First-principles data

Crystal	Space group	System	Theory	Remark	Mean electron effective mass [electron masses]
LiSbS<sub>2</sub>	Pnma	at 3 GPa	PBEsol	-	0.33
Rb<sub>2</sub>SrCdP<sub>2</sub>	P-4m2	-	HSE06	-	0.17
AgAuZnSiS<sub>4</sub>	I-4	-	GLLB-SC	-	0.20
C<sub>5</sub>H<sub>3</sub>I<sub>2</sub>N	Fmm2	-	r2SCAN+D3(BJ)	-	0.87
Ba<sub>3</sub>ZrTi<sub>2</sub>O<sub>9</sub>	Amm2	at 12 GPa	r2SCAN-L	-	0.66
FeC<sub>4</sub>O<sub>4</sub>	Ibam	+2% uniaxial strain along [100]	MS-PBEl	doubtful	3.83
Ga<sub>5</sub>Al<sub>3</sub>AsSb<sub>7</sub>	Pmm2	-	LDA	-	0.12
Rb<sub>2</sub>TlCl<sub>5</sub>	I4mm	-	TM	-	0.56
AlGaS<sub>2</sub>Te	P4<sub>3</sub>	-	TASK	doubtful	1.04
LaBiAl<sub>2</sub>O<sub>6</sub>	Imm2	-	r²SCAN	-	0.38
Ba<sub>2</sub>Al<sub>3</sub>InO<sub>8</sub>	P3	-	PBEsol	-	0.46
LiYNiSn	F-43m	-	PBEsol+SOC	-	0.80
β-silver gallium oxide	-	+1% biaxial strain in the (100) plane, other dimensions held	r²SCAN	-	0.22
InAl<sub>7</sub>As<sub>7</sub>P	Cm	-1.5% biaxial strain in the (100) plane	PBEsol	doubtful	0.32
NaLiHfF<sub>6</sub>	P312	-	PBEsol	doubtful	0.61
Zn<sub>2</sub>GeSn<sub>3</sub>O<sub>6</sub>	Cm	-	r²SCAN	-	0.50
calcium pyroniobate	C2/m	+2% biaxial strain in the (001) plane, other dimensions held	r²SCAN	doubtful	2.24
BaMg<sub>2</sub>P<sub>2</sub>	I4/mmm	-	TASK	-	0.30
Ba<sub>3</sub>In<sub>2</sub>O<sub>6</sub>	I4/mmm	+0.75% uniaxial strain along [100]	optB88-vdW	-	0.30
SrCaLa<sub>2</sub>Ag<sub>2</sub>S<sub>6</sub>	Pm	-	r²SCAN	-	0.52
strontium orthovanadate	R-3m	+0.75% uniaxial strain along [1-100]	r²SCAN	doubtful	2.20
Al<sub>2</sub>B<sub>4</sub>N<sub>3</sub>As<sub>3</sub>	Amm2	on the lattice of Ga2B4N3As3	r²SCAN	-	0.47
ordered Cd<sub>0.6</sub>Mg<sub>0.4</sub>Te	R3m	-	PBEsol	-	0.10
indium vanadate	I4<sub>1</sub>/a	+3% shear strain between [100] and [001]	rMS-RPBEl	-	1.06